Simulation summary

According to LDA, wurtzite AlN alloyed with Zn and Ge at 16.7% and 16.7% of the cation sites, respectively (fully relaxed, single Al<sub>32</sub>Zn<sub>8</sub>Ge<sub>8</sub>N<sub>48</sub> SQS) (remark: the same calculation in r2SCAN+rVV10 missed its lab check) has an optical permittivity perpendicular to c of 4.99 and an optical permittivity along c of 5.21.